HfNi2N [Cmcm] / r2SCAN (remark: the magnetic order is undecided) / largest atomic moment: 0.47 μB / magnetisation: 0.25 T / size of the spin polarisation at Fermi level: 27 % / lead of parallel spins over the best other order: 2 meV per magnetic atom
Cu2RuO6 [P6_3/mcm] / r2SCAN / largest atomic moment: 0.62 μB / magnetisation: 0.26 T / size of the spin polarisation at Fermi level: 97 %
Mn(SO4)F [C2/c] / r2SCAN+U / largest atomic moment: 3.45 μB / magnetisation: 0.42 T / lead of parallel spins over the best other order: 3.6 meV per magnetic atom
BaNiN [P42/mmc] / r2SCAN (remark: the magnetic order is undecided) / largest atomic moment: 0.10 μB / magnetisation: 0.03 T / size of the spin polarisation at Fermi level: 7 % / lead of parallel spins over the best other order: 1 meV per magnetic atom
Zn2Fe2Tc2O9 [P-3c1] / r2SCAN / largest atomic moment: 3.74 μB / magnetisation: 0.00 T / lead of parallel spins over the best other order: -324 meV per magnetic atom
CoSnWO6 [P2] / r2SCAN+U+rVV10 / largest atomic moment: 2.60 μB / magnetisation: 0.00 T / lead of parallel spins over the best other order: -5 meV per magnetic atom
Ca2NiH6 [I4/mmm] / r2SCAN / largest atomic moment: 0.53 μB / magnetisation: 0.00 T / size of the spin polarisation at Fermi level: 0.00 % / lead of parallel spins over the best other order: -23 meV per magnetic atom
PbFe4V2O12 [R3m] / r2SCAN+U / largest atomic moment: 3.85 μB / magnetisation: 0.00 T / lead of parallel spins over the best other order: -185 meV per magnetic atom
Ga2NbO5 [P2_1/m] / r2SCAN (remark: the magnetic order is undecided) / largest atomic moment: 0.45 μB / magnetisation: 0.12 T / size of the spin polarisation at Fermi level: 80 %
NiScO2 [C2/m] / r2SCAN / largest atomic moment: 0.97 μB / magnetisation: 0.00 T / lead of parallel spins over the best other order: -3 meV per magnetic atom
TiV2In [Fm-3m] / r2SCAN / largest atomic moment: 2.48 μB / magnetisation: 0.13 T / size of the spin polarisation at Fermi level: 37 % / lead of parallel spins over the best other order: -360 meV per magnetic atom
Li5Al2CrNb2O10 [R-3m] / r2SCAN / largest atomic moment: 2.36 μB / magnetisation: 0.00 T / lead of parallel spins over the best other order: -91 meV per magnetic atom